Simulation summary

We ran r²SCAN on hexagonal Hf4C2AsP (space group P-6m2, No. 187) and found that its closest Hf–C contact distance is 2.33 Å, its closest Hf–P contact distance is 2.64 Å and its closest Hf–As contact distance is 2.71 Å.
When Ca3Pd4In4 (space group Immm) is calculated with r²SCAN, the main component Vzz of the EFG tensor at In is -7.60 ×10²¹ V/m², the asymmetry parameter of the electric field gradient at In is 0.23, the In quadrupolar coupling constant CQ (absolute value) is 142 MHz and the highest nuclear quadrupole resonance frequency of indium is 23.5 MHz.
When triclinic Ag2HgAuI6 (space group P1, No. 1) is calculated with r2SCAN+rVV10, the cell volume per atom is 34.8 Å^3/atom.
When orthorhombic Sc5AgIn6 (space group Immm, No. 71) is calculated with r²SCAN, the closest Sc–In contact distance is 3.06 Å and the closest Ag–In contact distance is 3.10 Å.
When orthorhombic Mg5Rh2Pt (space group Pbam, No. 55) is calculated with r²SCAN, the spectral extent of optical hyperbolicity is 0.00 eV and the absorptive part ε2 of the interband dielectric function averaged from 800 to 2500 nm is 38.
When tetragonal HfTi5Zn4 (space group P4/mmm, No. 123) is calculated with r²SCAN, the imaginary dielectric function ε2 (interband only) at 0.5 eV is 53, the imaginary dielectric function ε2 (interband only) at 0.75 eV is 45, the imaginary dielectric function ε2 (interband only) at 1 eV is 34, the imaginary dielectric function ε2 (interband only) at 1.25 eV is 31, the imaginary dielectric function ε2 (interband only) at 1.5 eV is 28 and the imaginary dielectric function ε2 (interband only) at 2 eV is 21.
We ran r²SCAN on AuGaS2 (space group R-3m) and found that its n(Au 5d) per atom summed over filled states is 9.6, its normalized first moment of the occupied Au 5d projected density of states about the VBM is -2.92 eV, its n(Ga 4s) per atom summed over filled states is 1.0, its normalized first moment of the occupied Ga 4s projected density of states about the VBM is -7.32 eV, its n(Ga 4p) per atom summed over filled states is 1.7 and its n(S 3p) per atom summed over filled states is 4.6.
We ran r²SCAN on trigonal LaScPd2Sn2 (space group P-3m1, No. 164) and found that its absorptive part ε2 of the interband dielectric function averaged from 800 to 2500 nm is 20.
We ran r²SCAN on orthorhombic FeRu3 (space group Pmm2, No. 25) and found that its closest Fe–Ru contact distance is 2.60 Å and its distance between nearest ruthenium atoms is 2.62 Å.
When monoclinic Ag3BS3 (space group C2/c, No. 15) is calculated with r2SCAN shifted to the HSE06 gap, the 589 nm refractive index for polarization 3° off the c-axis is 2.56, the refractive index for 589 nm light polarised parallel to the b-axis is 2.81 and the RI at 589 nm (almost normal to the bc plane) is 2.85.
When cubic Mg6SiO8 (space group Fm-3m, No. 225) is calculated with r2SCAN with spin–orbit coupling, the valence-band spin splitting is 0.00 meV, the k-linear spin-splitting coefficient of the valence band is 0.00 eV Å, the magnitude of the conduction-band spin splitting is 0.00 meV and the k-linear conduction-band spin-splitting coefficient is 0.00 eV Å.
We ran r2SCAN+U on trigonal TlYPuCl6 (space group P-31c, No. 163) and found that its depth of the opposite-spin VBM below the overall VBM is 3.95 eV and its opposite-spin conduction band edge above the CBM is 0.11 eV.